## wurtzite ZnO (space group P63mc), Os on Zn's site, charge +2, atom: Zn with 3 O at 1.90 Å, 5.3 Å from the defect
PBEsol ΔSCF on r2SCAN geometries results
remark: such values missed their lab check, which had only other elements; less sure, as charge may have moved towards the hole
Zn 2p core-level shift relative to the perfect crystal: 1.32 eV

## gas-phase dissociative ionization e⁻ + Rh(acac) → Rh⁺ + acac + 2 e⁻, acac: acetylacetonato
r2SCAN-D4//ωB97X-D3(BJ) results
remark: not checked against measurements; a ground state's spin is unsure; an atom's spin-orbit lowering may be too small
reaction threshold energy from thermochemistry at 0 K: 11.10 eV

## free pair of neutral technetium and barium atoms, lowest electronic state found, positive if the Ba end is positive
scalar-relativistic r2SCAN results
permanent dipole moment (PDM) at R = 0.35 Å: -4.61 D
permanent dipole moment (PDM) at R = 0.4 Å: -4.30 D
permanent dipole moment (PDM) at R = 0.45 Å: -4.12 D
permanent dipole moment (PDM) at R = 0.5 Å: -3.02 D
permanent dipole moment (PDM) at R = 0.6 Å: -0.22 D
permanent dipole moment (PDM) at R = 0.7 Å: 0.36 D

## bixbyite indium oxide, indium monovacancy, charge -2, spin 1/2, on the In site with 6 O at a mean 2.19 Å, about C1 symmetry, nucleus: In with 6 O at 2.13 to 2.23 Å, 4.71 Å from the atom with the most spin
r2SCAN on HSE06 geometries results
remark: this charge is never the stable one
indium-115 quadrupole coupling constant eQV_zz/h: -95.5 MHz
Voronoi atomic spin population ρ: 0.000 electrons

## hydrogenated amorphous silicon nitride (SiN:H) with 20% H (modelled as Si44N62H26), reaction Si-N + CH3OH → Si-OCH3 + H-N of one molecule with one Si-N bond, at one 1.74 Å bond picked as typical, with the attacked Si bonded to 1 H and 3 N, and the leaving N to 3 Si at angles of 111° and 126° to the bond, at the transition state
r2SCAN+rVV10 results
remark: the glass is a bond-switching model; the attacked bond doesn't fully break
Bader effective charge of the Si being attacked: 2.99 e
atoms-in-molecules (AIM) net charge of the leaving nitrogen: -2.20 e
Bader effective charge of the O atom originating from the molecule: -1.28 e
atoms-in-molecules (AIM) net charge of the transferred hydrogen: 0.56 e

## fragmentation of adsorbed SiI2N(CH3)2 into N(CH3)2 and SiI2 adspecies on Si-terminated TaSi2(10-12)
harmonic transition-state theory on r2SCAN+rVV10//rev-vdW-DF2 results
remark: the same calculation in rev-vdW-DF2 missed its lab check on barriers
log10(k_1/s⁻¹), forward step, T = 200 °C: 6.2
log10(k_1/s⁻¹), forward step, T = 300 °C: 7.4
log10(k_1/s⁻¹), forward step, T = 400 °C: 8.3
log10 of the site-normalized backward rate constant in s⁻¹ at unit coverages, 300 °C: 7.2

## amorphous oxide of In and Zn in the atomic ratio 1:3, O atom (bonded to 4 Zn; 3.11 Å from the defect) at an O vacancy (charge +2; the missing O was bonded to 2 In and 2 Zn; nearest metals In at 1.6 Å, Zn at 2.8 Å, In at 2.8 Å, Zn at 3.2 Å and Zn at 3.2 Å)
DFT-r2SCAN results
remark: not checked against measurements; a learned potential made the glass; includes a lasting rearrangement of the glass; without the cell's charged background, about 0.2 eV higher per unit of positive charge; with the core hole its sign may differ
initial-state chemical shift of the O 1s binding energy from its mean in the defect-free film: 0.23 eV
ΔE_B(O 1s, initial state) with respect to the same site in the defect-free cell: -0.09 eV

## OH-terminated amorphous SiO2 (4.1 OH nm⁻²), reaction O-H* + Mo(PhEt)2 → O-Mo(PhEt)(PhEt·H)* (Mo(PhEt)2 = bis(ethylbenzene)molybdenum) at a full inhibitor layer of acetic acid (bound by AcOH + OH* → C2H3O2* + H2O; 3.4 per nm²), less one molecule per cell,, 1.45 nm² cell
HSE06-D3(BJ)//r2SCAN+rVV10 results
remark: not checked against measurements; an unconfirmed saddle; one patch of a glass that a learned potential made; the slab has a lower form
ΔE‡ relative to the separated reactants: 1.62 eV
shift of the transition-state energy by the inhibitor, inhibited less uninhibited surface, each at its best site: 1.72 eV